formula; symmetry; method; result
cubic LiMg2Ga; Fm-3m, cubic; r2SCAN meta-GGA; "D_calc 2.88 g cm⁻³; formation energy ΔEcp relative to the most competing phases 3 meV per atom; cohesive energy per atom 2.16 eV per atom; Fermi-level density of states 0.22 per eV per atom"
rhombohedral NiSn(BO3)2; R-3, rhombohedral; r2SCAN meta-GGA; "D_calc 5.19 g cm⁻³; formation energy ΔEcp relative to the most competing phases -28 meV per atom; cohesive energy per atom 5.81 eV per atom"